First-principles data

According to HSE06-D3//r²SCAN+rVV10, EtI adsorbed on hydroxylated anatase TiO2(001), with 4.7 terminal OH per nm² (coverage 0.78 per nm², intact) (remark: not checked against measurements; the real surface's reconstruction is left out) has a ΔE$_{ads}$ (negative means binding) of -0.68 eV. At the RPBE//rev-vdW-DF2 level, surface-bound BH$_2$N(C(CH$_3$)(NCH(CH$_3$)$_2$))(CH(CH$_3$)$_2$) on the Co(0001) slab (remark: the same calculation in rev-vdW-DF2 missed its lab check) shows a binding energy to the surface (negative if bound) of 0.12 eV and a formation energy w.r.t. BH$_3$(g) + NH$_3$(g) + CH$_4$(g) + H$_2$(g) of 7.11 eV. At the r²SCAN+rVV10 level, SF$_6$ on mono-Cl-terminated Si(100)-(2×1), both dimer atoms carrying one Cl each (associative (non-dissociative) adsorption at 0.85 nm⁻²) (remark: not checked against measurements) shows a ΔE$_{ads}$ (negative means binding) of -0.19 eV. At the r²SCAN+rVV10 level, Hf(MeCp)2Me(OMe) adsorbed on β-Si3N4(0001) with 6.0 F and 6.0 NH per nm² (associative (non-dissociative) adsorption at 0.67 nm⁻²) (remark: not checked against measurements) shows a ΔE$_{ads}$ (negative means binding) of -0.77 eV. According to RPBE-D3//r²SCAN+rVV10, CoCp2 adsorbed on hydroxylated wurtzite ZnO(10-10), with 3.0 terminal OH, 3.0 bridging OH and 3.0 H2O per nm² (associative (non-dissociative) adsorption at 0.75 nm⁻²) (remark: not checked against measurements; the gap nearly closes, so it's sensitive to the cell and method) has a ΔE$_{ads}$ (negative means binding) of -0.81 eV. At the ωB97M-V//r²SCAN+rVV10 level, Me2S adsorbed on α-cristobalite SiO2(101) with 4.9 single silanols per nm² (associative (non-dissociative) adsorption at 0.61 nm⁻²) (remark: the same calculation in r2SCAN+rVV10 missed its lab check) shows a ΔE$_{ads}$ (negative means binding) of -0.59 eV. According to ωB97M-V//r²SCAN+rVV10, tBuNHNH2 adsorbed on hydroxylated α-Al2O3(0001), with 15.3 bridging OH per nm² (associative (non-dissociative) adsorption at 0.73 nm⁻²) (remark: not checked against measurements) has a ΔE$_{ads}$ (negative means binding) of -0.90 eV. According to r²SCAN+rVV10, HCl precursor or reactant on an unpassivated β-Mo$_2$N(001) surface (associative (non-dissociative) adsorption at 0.69 nm⁻²) (remark: this method missed its lab check; the surface is metastable, as it has a lower form; at best metastable, as a reacted form is lower in r2SCAN+rVV10) has a ΔE$_{ads}$ (negative means binding) of -0.48 eV. At the r²SCAN+rVV10 level, atomic sulfur on the bare Ru(0001) surface (areal density of adsorbates: 0.99 nm⁻²) (remark: this method missed its lab check) shows a ΔE$_{ads}$ (negative means binding) of -6.03 eV. At the rev-vdW-DF2 level, Ni(Me-amd)2 adsorbed on Si-terminated NiSi2(111) (Me-amd: N,N'-dimethylacetamidinate) (remark: this method missed its lab check) shows a binding energy to the surface (negative if bound) of -3.96 eV and a formation energy taking Ni(s), CH$_4$(g), NH$_3$(g) and H$_2$(g) as the reference states of 6.48 eV. At the rev-vdW-DF2 level, H2O adsorbed on Mo(321) (remark: this method missed its lab check) shows a binding energy to the surface (negative if bound) of -0.85 eV. At the RPA@PBEsol//r²SCAN+rVV10 level, H2S adsorbed on bare monoclinic ZrO2(-111) (coverage 0.75 per nm², intact) (remark: not checked against measurements; at best metastable, as a reacted form is lower in r2SCAN+rVV10) shows a ΔE$_{ads}$ (negative means binding) of -0.68 eV. According to rev-vdW-DF2//r²SCAN+rVV10, adsorbed ZrCl$_4$ on a hydroxylated rutile SnO$_2$(110) slab with 4.7 terminal OH and 4.7 bridging OH per square nanometre (associative (non-dissociative) adsorption at 0.78 nm⁻²) (remark: not checked against measurements; depends on the slab's thickness) has a ΔE$_{ads}$ (negative means binding) of -1.38 eV. At the HSE06-D3//r²SCAN+rVV10 level, H$_2$S adsorbed on H-terminated 4H-SiC(000-1), with one H on each top C atom (associative (non-dissociative) adsorption at 1.02 nm⁻²) (remark: not checked against measurements) shows a ΔE$_{ads}$ (negative means binding) of -0.22 eV. According to vdW-DF2, N* on clean NiAl(110) (areal density of adsorbates: 1.08 nm⁻²) (remark: the same calculation in r2SCAN+rVV10 missed its lab check; a bond of the surface opens) has a ΔE$_{ads}$ (negative means binding) of -5.19 eV and an adsorption energy referenced to half a gas-phase N$_2$ molecule of -0.07 eV. At the rev-vdW-DF2//r²SCAN+rVV10 level, HBr adsorbed on a free monolayer of WSe2 (coverage 0.66 per nm², intact) (remark: not checked against measurements) shows a ΔE$_{ads}$ (negative means binding) of -0.18 eV. According to r²SCAN+rVV10, adsorbed H$_2$O$_2$ on the clean p(2×2)-reconstructed Si$_{0.5}$Ge$_{0.5}$(100) surface with buckled dimers (associative (non-dissociative) adsorption at 0.82 nm⁻²) (remark: this method missed its lab check; one random arrangement of the alloy; at best metastable, as a reacted form is lower in r2SCAN+rVV10) has a ΔE$_{ads}$ (negative means binding) of -0.99 eV. At the HSE06-D3//r²SCAN+rVV10 level, B2H6 adsorbed on bare Ge(100), with buckled dimers (p(2×2)) (coverage 0.78 per nm², intact) (remark: the same calculation in r2SCAN+rVV10 missed its lab check; at best metastable, as a reacted form is lower in r2SCAN+rVV10) shows a ΔE$_{ads}$ (negative means binding) of -0.46 eV. At the RPA@PBEsol//r²SCAN+rVV10 level, H$_2$O on amorphous HfO$_2$ (6.7 F per nm²) (associative (non-dissociative) adsorption at 0.84 nm⁻²) (remark: not checked against measurements; one small patch, and a learned potential made the glass; the surface is metastable, as it has a lower form; a bond of the surface opens) shows a ΔE$_{ads}$ (negative means binding) of -1.23 eV. According to rev-vdW-DF2//r²SCAN+rVV10, Hf(NMe2)4 adsorbed on GaN(0001), with OH on three in four of the top Ga atoms and H2O on the rest (associative (non-dissociative) adsorption at 0.95 nm⁻²) (remark: not checked against measurements; the slab has an unscreened polarization field; the surface is metastable, as it has a lower form; at best metastable, as a reacted form is lower in r2SCAN+rVV10) has a ΔE$_{ads}$ (negative means binding) of -0.65 eV. At the RPBE-D3//r²SCAN+rVV10 level, In(acac)3 adsorbed on fluorinated bixbyite In2O3(111), with 10.1 F per nm² (associative (non-dissociative) adsorption at 0.56 nm⁻²) (remark: not checked against measurements; partly dissociated, with a bond stretched by over 18%; one of several forms of this termination) shows a ΔE$_{ads}$ (negative means binding) of -1.34 eV. At the vdW-DF2 level, SiHMe3 adsorbed on bare TiN(100) (associative (non-dissociative) adsorption at 0.86 nm⁻²) (remark: the same calculation in r2SCAN+rVV10 missed its lab check) shows a ΔE$_{ads}$ (negative means binding) of -0.53 eV. According to rev-vdW-DF2, CH$_3$I/Mo$_3$Si(110) (Si-terminated) (remark: this method missed its lab check) has a binding energy to the surface (negative if bound) of -0.77 eV and a formation energy taking CH$_4$(g), HI(g) and H$_2$(g) as reference states of -0.11 eV. At the r²SCAN+rVV10 level, dicobalt hexacarbonyl tert-butylacetylene adsorbed on bare MgO(100) (associative (non-dissociative) adsorption at 0.71 nm⁻²) (remark: not checked against measurements) shows a ΔE$_{ads}$ (negative means binding) of -1.04 eV. According to rev-vdW-DF2, adsorbed CH$_3$CH(CH$_3$)OH on Rh(111) (remark: this method missed its lab check) has a binding energy to the surface (negative if bound) of -0.83 eV and a formation energy taking CH$_4$(g), H$_2$O(g) and H$_2$(g) as reference states of 1.31 eV. At the RPBE//rev-vdW-DF2 level, adsorbed HCN on Ir(111) (remark: the same calculation in rev-vdW-DF2 missed its lab check) shows a binding energy to the surface (negative if bound) of -0.67 eV and a formation energy taking CH$_4$(g), NH$_3$(g) and H$_2$(g) as reference states of 2.53 eV. At the ωB97M-V//r²SCAN+rVV10 level, NH$_2$/hydroxylated bixbyite Y$_2$O$_3$(111), bridging OH density 3.1 nm⁻² (associative (non-dissociative) adsorption at 0.52 nm⁻²) (remark: not checked against measurements) shows a ΔE$_{ads}$ (negative means binding) of -0.65 eV. At the rev-vdW-DF2 level, CoCp(CO)2 adsorbed on bare Cu(111) (coverage 1.14 per nm², intact) (remark: the same calculation in r2SCAN+rVV10 missed its lab check) shows a ΔE$_{ads}$ (negative means binding) of -0.97 eV. At the r²SCAN+rVV10 level, AlCl₃ adsorbate on a bare hexagonal La₂O₃(0001) slab (intact molecule, surface coverage 0.83 nm^-2) (remark: not checked against measurements; counts from the monomer, though the vapour can be largely dimers) shows a ΔE$_{ads}$ (negative means binding) of -3.59 eV. At the rev-vdW-DF2//r²SCAN+rVV10 level, SiMe3(NMe2) adsorbed on bare β-Ga2O3(010) (associative (non-dissociative) adsorption at 0.73 nm⁻²) (remark: not checked against measurements; the surface is metastable, as it has a lower form) shows a ΔE$_{ads}$ (negative means binding) of -1.76 eV. At the rev-vdW-DF2//r²SCAN+rVV10 level, MgCp2 adsorbed on AlN(0001), with NH2 on three in four of the top Al atoms and NH3 on the rest (associative (non-dissociative) adsorption at 1.00 nm⁻²) (remark: not checked against measurements; the slab has an unscreened polarization field) shows a ΔE$_{ads}$ (negative means binding) of -0.44 eV. According to ωB97M-V//r²SCAN+rVV10, MeOH adsorbed on a free monolayer of h-BN (associative (non-dissociative) adsorption at 0.74 nm⁻²) (remark: not checked against measurements) has a ΔE$_{ads}$ (negative means binding) of -0.23 eV.